Simulation summary

1. CsGa3Te8Cl12 [P1]: r²SCAN+rVV10 atomic volume 33 A^3/atom
2. MnSe [P4/nmm], transition: Néel: HSE06 fit to orders MFA antiferromagnetic ordering temperature T_N by total-energy mapping with the HSE06 hybrid functional 1095 K, Curie-Weiss temperature from HSE06 energy mapping -1763 K, magnon bandwidth from HSE06 energy mapping 113 meV, spin-wave velocity (HSE06, total-energy mapping) 34.6 km/s [experiment: MnSe (α, Fm-3m): Curie-Weiss temperature -361 K (magnetic susceptibility)]
3. Ca2PN3 [Cmce, no. 64]: HSE06 computed direct gap Eg^dir 3.94 eV
4. TaMoFe4GaGe [P4/mmm, no. 123], double counting: fixed, bands: pbesol, kelvin: 600: PBEsol+DMFT at 600 K with a fixed double counting share of the density of states projected onto magnetic ions at the poorer gap edge in dynamical mean-field theory (0 if there is no gap or a wide band sets it) 0.00 %
5. Tl3In2O5(OH)5 [Pm], (11-5) surface: r²SCAN+rVV10 specific surface energy 1.0 J/m²
6. chromium dioxide(001) surface [Pmmn, no. 59]: r²SCAN+rVV10 vacuum work function 7.0 eV
7. troilite (iron(II) sulfide): HSE06 computed direct gap Eg^dir 2.32 eV [experiment: band gap 0.1 eV (p-type)]
8. Li2PO3F [Pnma, no. 62]: HSE06 magnetization M 0.0 μ_B/atom
9. B46C13 [P1]: diffusion Monte Carlo on cohesion (with LDA's fixed nodes, against r²SCAN) ΔE_coh (DMC − DFT) -0.11 eV per atom
10. Bi2ZrO5 [P1, no. 1]: r²SCAN+rVV10 atomic volume 15 A^3/atom
11. MgAl2TeSe3 [R3m, no. 160]: r²SCAN+rVV10 magnetization M 0.0 μ_B/atom
12. Sr4TaP [P-3m1, no. 164]: r2SCAN atomic volume 44 A^3/atom
13. CaCu3O4 [Pm-3n, no. 223]: r²SCAN+U G-modulus 70 GPa, elastic modulus (E) 184 GPa
14. TiCrGe [P-62m, no. 189]: PBEsol G-modulus 81 GPa, elastic modulus (E) 209 GPa
15. Sc2Mn5 [Cm, no. 8]: r2SCAN density 5.15 g/cm3, formation energy ΔEcp relative to the most competing phases 112 meV/atom, cohesive energy per atom 3.47 eV per atom, total density of states (TDOS) at EF 0.78 per eV per atom
16. strontium disilicide(210) surface [Pnma, no. 62]: r2SCAN specific surface energy 0.5 J/m²